Compound  Space group  Case  Method  Remark  Result
TaC  Fm-3m  randomly placed W atoms on Ta sites, 12.0 per 100 lattice sites, or 24% of the Ta sites  GGA-PBEsol  -  shortest distance from W to the nearest W 2.83 Å; shortest distance from W to the nearest Ta 2.97 Å; shortest distance from W to the nearest C 2.08 Å; shortest distance from Ta to the nearest Ta 3.06 Å; shortest distance from Ta to the nearest C 2.15 Å; shortest distance from C to the nearest C 2.96 Å
Si<sub>2</sub>W  I4/mmm, No. 139  random substitution of silicon by tungsten, defect-to-lattice-site ratio 5.8:100, corresponding to 9% of the silicon positions  GGA-PBEsol  -  shortest distance from W to the nearest W 2.48 Å; shortest distance from W to the nearest Si 2.39 Å; shortest distance from Si to the nearest Si 2.41 Å
CW  P-6m2, No. 187  randomly located tungsten vacancy defects (V_W), defect-to-lattice-site ratio 11.8:100, corresponding to 24% of the tungsten positions  GGA-PBEsol  some light atoms bonded to each other; not fully relaxed  shortest distance from W to the nearest W 2.72 Å; shortest distance from W to the nearest C 1.94 Å; shortest distance from C to the nearest C 1.31 Å